First-principles data

Calculations on the (111) surface of Ce3Tl5 [Cmcm] (ending in Tl over Tl and Ce) with r2SCAN meta-GGA yield a mean tensile surface stress (τ_11 + τ_22)/2 of 0.8 N/m.

With r²SCAN+rVV10, we obtain for the (111) facet of monoclinic C2FKO4Sn [#14] (Sn-terminated, with a half-occupied layer of O, O, F and K beneath) a mean tensile surface stress (τ_11 + τ_22)/2 of 0.2 N/m.

With r2SCAN meta-GGA, we obtain for the (010) facet of monoclinic iridium ditelluride [#12] (IrTe2-terminated, with IrTe2 beneath) a mean tensile surface stress (τ_11 + τ_22)/2 of 0.2 N/m.

With r2SCAN meta-GGA, we obtain for the (10-10) facet of MAX-phase CGaTa2 (terminated by a half-occupied layer of C, with Ta2Ga beneath) a mean tensile surface stress (τ_11 + τ_22)/2 of 1.4 N/m.

With r2SCAN meta-GGA, we obtain for the (10-11) facet of rhombohedral AgO2Tl [#166] (terminated by a half-occupied layer of Ag, with O beneath) a mean tensile surface stress (τ_11 + τ_22)/2 of 0.5 N/m.

With r2SCAN meta-GGA, we obtain for the (001) facet of tetragonal Ga2MgMnRh4 [#123] (terminated by a half-occupied layer of MgGa, with 2 Rh beneath) a mean tensile surface stress (τ_11 + τ_22)/2 of 2.2 N/m.

With r2SCAN meta-GGA, we obtain for the (001) facet of tetragonal Ni2Si2Zr [#139] (terminated by a half-occupied layer of Zr, with Si beneath) a mean tensile surface stress (τ_11 + τ_22)/2 of 1.4 N/m.

Calculations on the (01-18) facet of rhombohedral ordered Zr0.75Ti0.25N [#166] (Zr3TiN4-terminated, with Zr3TiN4 beneath) with r2SCAN meta-GGA yield a mean tensile surface stress (τ_11 + τ_22)/2 of 4.1 N/m.

With r2SCAN meta-GGA, we obtain for the (110) facet of tetragonal AlO4V2 [#141] (terminated by a half-occupied layer of Al, with V2O4 beneath) a mean tensile surface stress (τ_11 + τ_22)/2 of 0.5 N/m.

Calculations on the (100) surface of CsDyMo2O8 [P2/c] (ending in half a plane of Cs over O) with r2SCAN meta-GGA (remark: 4f levels left out) yield a mean tensile surface stress (τ_11 + τ_22)/2 of -0.2 N/m.

Calculations on the (130) surface of BaLaAgTe3 [Cmcm] (ending in Ag over BaTe) with r²SCAN+rVV10 yield a mean tensile surface stress (τ_11 + τ_22)/2 of 0.5 N/m.

With r2SCAN meta-GGA, we obtain for the (110) facet of tetragonal Li4O5U [#87] (Li-terminated, with O beneath) a mean tensile surface stress (τ_11 + τ_22)/2 of -0.5 N/m.

Calculations on the (110) facet of tetragonal NpP4S12 [#88] (S-terminated, with 2 S, S, P, P and S beneath) with r2SCAN meta-GGA yield a mean tensile surface stress (τ_11 + τ_22)/2 of 0.1 N/m.

Calculations on the (112) facet of tetragonal Au3Ga4SiSr2 [#115] (AuGa-terminated, with Sr2AuGa2Si beneath) with r2SCAN meta-GGA yield a mean tensile surface stress (τ_11 + τ_22)/2 of 1.2 N/m.

With r²SCAN+rVV10, we obtain for the (20-1) surface of AgGeSeS2 [C2/m] (ending in Se over Ag) a mean tensile surface stress (τ_11 + τ_22)/2 of 0.1 N/m.

With r²SCAN+rVV10, we obtain for the (102) facet of tetragonal ordered Hg0.25Cd0.75Te [#121] (HgCd3Te4-terminated, with HgCd3Te4 beneath) a mean tensile surface stress (τ_11 + τ_22)/2 of 0.3 N/m.

With r2SCAN meta-GGA, we obtain for the (001) facet of FeB-type NdPt (NdPt-terminated, with NdPt beneath) a mean tensile surface stress (τ_11 + τ_22)/2 of 1.4 N/m.

With r2SCAN meta-GGA, we obtain for the (201) facet of tetragonal MgSc2Si2 [#127] (Si-terminated, with Sc beneath) a mean tensile surface stress (τ_11 + τ_22)/2 of 1.0 N/m.

With r2SCAN meta-GGA, we obtain for the (100) surface of Au3SnP7 [P21/m] (ending in Au2Sn over 2 P) a mean tensile surface stress (τ_11 + τ_22)/2 of 0.3 N/m.

Calculations on the (10-11) facet of hexagonal Hg3Li [#194] (LiHg-terminated, with 2 Hg beneath) with r2SCAN meta-GGA yield a mean tensile surface stress (τ_11 + τ_22)/2 of 0.7 N/m.

With r2SCAN meta-GGA, we obtain for the (101) facet of orthorhombic chromium monophosphide [#62] (P-terminated, with CrP beneath) a mean tensile surface stress (τ_11 + τ_22)/2 of 1.2 N/m.

Calculations on the (010) facet of orthorhombic RuSm3 [#62] (Sm-terminated, with SmRu beneath) with r2SCAN meta-GGA yield a mean tensile surface stress (τ_11 + τ_22)/2 of 1.1 N/m.

With r²SCAN+rVV10, we obtain for the (100) facet of orthorhombic silicon ditelluride [#72] (Te-terminated, with Si beneath) a mean tensile surface stress (τ_11 + τ_22)/2 of -0.1 N/m.

Calculations on the (100) facet of B2 cobalt monoaluminide (terminated by a half-occupied layer of Al, with Co beneath) with r2SCAN meta-GGA yield a mean tensile surface stress (τ_11 + τ_22)/2 of 2.7 N/m.

Calculations on the (001) facet of orthorhombic PdSr2 [#62] (Sr-terminated, with Pd, Sr and Sr beneath) with r2SCAN meta-GGA yield a mean tensile surface stress (τ_11 + τ_22)/2 of 0.7 N/m.

With r2SCAN meta-GGA, we obtain for the (001) facet of β-cadmium diphosphide (Cd-terminated, with P beneath) a mean tensile surface stress (τ_11 + τ_22)/2 of -0.1 N/m.

With r2SCAN meta-GGA, we obtain for the (100) surface of BaSr3Ti4O12 [I4mm] (ending in half a plane of Ti4O8 over BaSr3O4) a mean tensile surface stress (τ_11 + τ_22)/2 of 2.4 N/m.

With r2SCAN meta-GGA, we obtain for the (10-11) facet of rhombohedral O12RuY6 [#148] (O-terminated, with YO beneath) a mean tensile surface stress (τ_11 + τ_22)/2 of -0.8 N/m.

Calculations on the (100) surface of Au2HfAl [Fm-3m] (ending in half a plane of Au over HfAl) with r2SCAN meta-GGA yield a mean tensile surface stress (τ_11 + τ_22)/2 of 1.3 N/m.

Calculations on the (010) surface of Sc3Bi2Te [C2/m] (ending in Sc2BiTe over Sc2Bi2) with r²SCAN+rVV10 yield a mean tensile surface stress (τ_11 + τ_22)/2 of 1.0 N/m.

With r²SCAN+rVV10, we obtain for the (10-11) surface of SrMg2Sb2 [P-3m1] (ending in Mg over Sb) a mean tensile surface stress (τ_11 + τ_22)/2 of 0.3 N/m.

Calculations on the (100) surface of PtSi [P4/nmm] (ending in half a plane of PtSi over PtSi) with r2SCAN meta-GGA yield a mean tensile surface stress (τ_11 + τ_22)/2 of 0.3 N/m.